Simulation summary

According to rev-vdW-DF2//r²SCAN+rVV10, the reaction H2S(g) → S(surface) + H2(g) on initially bare Ge(100), with buckled dimers (p(2×2)), after adsorbing 3.1 S per nm² (1.28 nm² cell) (remark: r2SCAN+rVV10 missed its lab check on metals; a rebuilt layer, which a real surface needn't reach) has an average reaction energy from zero to this coverage of -0.89 eV.